Computed values

Compound	Space group	Case	Theory	Result	observed
8H-silicon carbide	P63mc	+0.8% biaxial strain in the (10-10) plane	GGA-PBEsol	CBM effective mass 0.38 m_e	unstrained SiC (phase not stated): electron mass 0.6 m_e
AlGa2LuO6	R3	R3 order with 46% unlike pairs	HSE06@PBE	calculated energy band gap 5.22 eV	-